First-principles data

Al₄CaS₇ (space group Pmn2₁) / DFT (r2SCAN) / formation energy from the elements -1.42 eV atom⁻¹
Cu₂Ni₅Pt₂ (space group C2/m) / DFT (r2SCAN) / formation energy from the elements -0.05 eV atom⁻¹